Simulation summary

Calculations on TaS (tantalum monosulfide) in R-3m, #166 with hybrid DFT (HSE06) yield a V/N of 15.4 Å^3/atom.

With PBEsol+SOC, we obtain for SrCo2O3 in Cmmm a DOS within ~0.2 eV of EF of 0.932 states/eV per atom and a max. abs. orbital moment on a single atom of 0.127 μB.